formula & case & functional & remark & lowest optical phonon at the zone centre (negative if imaginary) [cm⁻¹] \\
\hline
ordered GeS0.5Se0.5 & atomically thin sheet, uniaxially strained in-plane by +0.5%, normal to a shortest lattice vector & CHGNet 0.3.0 (machine-learned potential) & doubtful: it relaxed to a cell whose proportions differ from the given one's by over 8% & 63.21 \\